Simulation summary

[WC] CdZnHg₂Se₃Te [Cm]: volume = 29.3 A^3/atom
[DFT-PBEsol] Mg₂CuGaSe₄ [I4̄2m], +2.4% uniaxial strain along [110]: volume = 23.9 A^3/atom
[DFT-PBEsol] Sn₂PbSiO₈ [Cmmm], on the lattice of Sn2GeSiO8: calculated lowest direct band-gap energy E_dir = 1.329 eV
[DFT-HSE06] zinc-blende ZnS: calculated E_gap = 3.40 eV [expt.: band gap 3.6 eV (β, 0 K)]